formula  system  method  remark  shortest bond from adsorbate C to surface Ta [Å]
adsorption structure of CH₂ on unterminated cubic TaN(100), distorted  coverage 0.65 per nm², intact  RPBE  the thin slab distorts; the surface is metastable, as it has a lower form  2.24